Simulation summary

1. periclase (MgO), Sc incorporated on the Mg sublattice paired with Ga incorporated on the Mg sublattice, charge +1, spin 1/2, about C2v symmetry, nucleus: Ga with 4 O at 2.02 to 2.17 Å, part of the defect and with the most spin: DD-PBE0 on HSE06 geometries (remark: this charge is never the stable one) nuclear quadrupole coupling constant (NQCC) of gallium-69 -10.4 MHz, Voronoi spin population of the atom 0.420 electrons
2. wurtzite GaN (P63mc), Ca on Ga's site next to Mg on Ga's site, charge -1, spin 1/2, about Cs symmetry, nucleus: Ga with 4 N at 1.93 to 1.95 Å, 4.65 Å from the atom with the most spin, mean of 2 alike: HSE06 nuclear quadrupole coupling constant (NQCC) of gallium-69 -3.66 MHz, asymmetry parameter η 0.54, Voronoi spin population of the atom 0.003 electrons, p-orbital spin population in the atom's PAW sphere 0.003 electrons, integrated d spin density inside the atomic PAW sphere 0.001 electrons
3. monoclinic Ga2O3, Be incorporated on the Ga sublattice, charge 0, spin 1/2, on the Ga site with 4 O at a mean 1.84 Å, about Cs symmetry, nucleus: Ga with 4 O at 1.83 to 1.87 Å, 3.36 Å from the atom with the most spin, mean of 2 alike: DD-PBE0 on HSE06 geometries nuclear quadrupole coupling constant (NQCC) of gallium-69 22.2 MHz, Voronoi spin population of the atom 0.000 electrons
4. InGaZnO4 (P2/m), N on O's site next to N on O's site, Ga and Zn ordered in rows, charge -1, spin 1/2, on the O site with 2 Ga and 2 Zn at a mean 2.03 Å and the O site with 2 Ga and 2 Zn at a mean 2.03 Å, about C1 symmetry, nucleus: Ga with 4 O at 1.87 to 2.19 Å and 1 N at 1.91 Å, 1.91 Å from the atom with the most spin: r²SCAN on HSE06 geometries nuclear quadrupole coupling constant (NQCC) of gallium-69 -21.7 MHz, Voronoi spin population of the atom -0.008 electrons
5. HfZrO4 (Pc, No. 7), W incorporated on the Hf sublattice paired with Ga incorporated on the Hf sublattice, polar orthorhombic phase, Hf and Zr in alternate (001) planes, charge -1, spin 1, about C1 symmetry, nucleus: Ga with 5 O at 1.94 to 2.09 Å, part of the defect, 3.65 Å from the atom with the most spin: DD-PBE0 on HSE06 geometries nuclear quadrupole coupling constant (NQCC) of gallium-69 9.02 MHz, Voronoi spin population of the atom 0.006 electrons